Computed values

O vacancy close to the o-HfO<sub>2</sub>(100)/a-SiO<sub>2</sub> heterointerface, 3.0 Å into the orthorhombic HfO2 from interface 1, total charge 0, reaction: among the atoms of the O vacancy + H2, a step that breaks Hf-H and forms Hf-H and Hf-H by r2SCAN (remark: one path at one site in one model; a more direct path may be much lower; the start was held apart, and is no minimum; a doubtful saddle; no saddle lies above both ends; not checked against measurements) -> forward activation energy 0.00 eV